Calculated properties

harmonic transition-state theory on optB88-vdW//rev-vdW-DF2 run on Si2H6(a) → SiH3SiH2(a) + H(a) on the Mo(321) surface with a preadsorbed silicon density of 5.4 atoms/nm², surface cell area 1.11 nm² (remark: the same calculation in rev-vdW-DF2 missed its lab check on clean surfaces' barriers) finished: log10 of the reaction probability per collision from the gas (300 °C) = 0.0
harmonic transition-state theory on optB88-vdW//rev-vdW-DF2 run on N₂H₄(ads) → NH₂NH(ads) + H(ads) on Ir(211) at a NH precoverage of 9.1 nm⁻², 1.09 nm² cell (remark: the same calculation in rev-vdW-DF2 missed its lab check on clean surfaces' barriers; the layer rearranges into a higher form than its reference, and a lower one may exist; any barrier to entering the layer is left out) finished: log10 of the reaction probability per collision from the gas (300 °C, if the layer doesn't block it) = -3.2